DFT results

Task: estimate the DFT (r2SCAN) result for the (104) surface of Ba2CuF6 (I4/mmm) (ending in 1.5 F (out of CuF6) over Ba, CuF4.5 (out of CuF6) and Ba, from the bulk band edges).
Answer: ionization potential 5.40 eV